[r²SCAN] intermetallic Ba₂Mg₆ZnIn [R-3m]: ρλ figure of merit along the worst transport axis = 58.1 ×10⁻¹⁶ Ω m²
[r2SCAN+rVV10 shifted to the HSE06 gap] thallium silver scandium bromide (TlAgScBr₆) [C2]: zero-frequency electronic refractive index = 3.02, ion-clamped dielectric constant = 9.14, real refractive index (589 nm) = 1.96, optical anisotropy Δn in the long-wavelength limit = 1.353, birefringence at 589 nm = 0.283, direct absorption onset at α = 1 μm⁻¹ = 0.79 eV
[r²SCAN] sodium platinum fluoride (Na₂PtF₆) [P321]: splitting of the top two valence bands = 0.00 eV
[r2SCAN+rVV10] SeF [P1]: ∂E_g/∂p = -59.7 meV/GPa, calculated change in band gap per unit volumetric strain = 0.74 eV, calculated V(∂E_g^dir/∂V) = 0.63 eV, hydrostatic bulk modulus = 12.4 GPa
[r²SCAN] magnesium palladium phosphide (MgPd₆P) [R-3]: formation energy from the elements = -0.5 eV atom⁻¹
[r²SCAN] HfGaSbO₆ [P4₂nm]: bulk modulus divided by modulus of rigidity = 2.01, longitudinal wave speed c_L = 6.90 km s⁻¹, S-wave velocity V_S = 3.77 km s⁻¹, average sound speed v_avg = 4.20 km s⁻¹, Debye temp. = 556 K, amorphous limit of the lattice thermal conductivity = 1.6 W/mK
[r²SCAN] intermetallic MgTi₂V [P4/mmm]: imaginary part of the interband dielectric function at 3 eV = 17, imaginary part of the interband dielectric function at 5 eV = 5.7
[r²SCAN] intermetallic CaAg₃Al₂ [Cmmm]: ρλ figure of merit along the worst transport axis = 17.5 ×10⁻¹⁶ Ω m²
[r2SCAN+U+rVV10] Cs3KMn2Br8 [P-3m1]: average on-site plus induced spin moment μ_s per Mn = 5 μ_B
[r2SCAN+rVV10 shifted to the HSE06 gap] potassium sodium bismuth bromide (K₂NaBiBr₆) [P2₁/c]: direct absorption onset at α = 1 μm⁻¹ = 4.32 eV, calculated energy difference ΔE (absorption onset minus band gap) = 0.09 eV, direct absorption onset at α = 10 μm⁻¹ = 4.43 eV, direct optical absorption coefficient α at λ = 589 nm = 0.00 per μm, ideal solar cell efficiency η (thickness L = 0.5 μm, direct absorption) = 0.0 %
[r²SCAN] orthorhombic NiGe [Pnma]: imaginary part of the interband dielectric function at 3 eV = 14, imaginary part of the interband dielectric function at 5 eV = 13
[r2SCAN+rVV10] Bi-II: second-order elastic constant C46 = 0.7 GPa
[r²SCAN] SrMg4ZnIn2 [R-3m]: hyperbolic bandwidth = 0.00 eV, mean imaginary part of the interband dielectric function from 800 to 2500 nm = 61
[r²SCAN] Y₆O₅F₈ [P2₁2₁2]: first-neighbor distance r(Y–O) = 2.15 Å, first-neighbor distance r(Y–F) = 2.23 Å
[r²SCAN] intermetallic Sr₄GaAl [P4/mmm]: CIELAB lightness L* = 80, CIE a* = 2, colour coordinate b* = 14, metric chroma C*_ab = 14
[r²SCAN] AgBaNaGeS₄ [I-4]: bulk modulus K = 43 GPa
[r²SCAN] calcium tin oxide (Ca₉Sn₃O₂) [P-3m1]: bulk modulus K = 49 GPa
[r²SCAN] intermetallic Sc₆CoZn₅ [Cmmm]: avg. Bader charge (Sc) = 1.45 e, avg. Bader charge (Co) = -1.70 e, avg. Bader charge (Zn) = -1.40 e
[r²SCAN] SrNiIrSi2 [I-4m2]: magnetic moment = 0.0 μ_B/atom
[r²SCAN] intermetallic CaNi₂Al [P6₃/mmc]: volume-specific absorption cross-section σ_abs/V of a small sphere in H₂O (400–700 nm) = 24 μm²/μm³, volume-specific absorption cross-section σ_abs/V of a small sphere in H₂O (700–1350 nm) = 6.8 μm²/μm³
[r²SCAN] Ta4NbMn [P4/mmm]: magnetic moment = 0.0 μ_B/atom
[r²SCAN] intermetallic NiRhPdGa [F-43m]: number of 3d electrons per nickel atom in filled states = 8.7, Ni 3d-band center vs. E_F (occupied states) = -1.78 eV, number of 4d electrons per rhodium atom in filled states = 8.5, Rh 4d-band center vs. E_F (occupied states) = -2.60 eV, number of 4d electrons per palladium atom in filled states = 9.3, Pd 4d-band center vs. E_F (occupied states) = -3.59 eV
[r²SCAN] intermetallic Cr₃Ni [Pm-3n]: real part of the dielectric constant at a wavelength of 633 nm = 10, Im(ε) at 633 nm = 29
[r2SCAN+rVV10] thallium manganese tin selenide (Tl₂MnSnSe₄) [I-42m]: average electron effective mass = 0.43 mₑ